Calculated properties

[rev-vdW-DF2] PtRhSe2ICl in P-1: exfoliation energy = 14.5 meV/Å^2
[r2SCAN meta-GGA] Nb5Ge3B(11-20) surface in P6_3/mcm: WF = 4.48 eV
[r2SCAN meta-GGA] Zr2TaCN2 in I4/mmm, (001) surface: WF = 2.14 eV
[r2SCAN+rVV10] Rh2SnAs in P2_1/m: K_0 = 162 GPa
[r2SCAN meta-GGA] TiMo3C4(10-11) surface in P-3m1: surface energy γ = 2.39 J/m^2
[r2SCAN+rVV10] Sr3Pt2Sb2IF in R3m: shear modulus = 12 GPa, Young's modulus E = 33 GPa
[r2SCAN meta-GGA] Tl2Si4O9(12-30) surface in P6_3/m (remark: perhaps lowered by a distortion): surface energy γ = 1.17 J/m^2
[r2SCAN meta-GGA] barium cyanamide in I4/mcm: self-trapping energy E_ST of a hole = 0.26 eV, separation between the STH level and the top of the valence band = 0.86 eV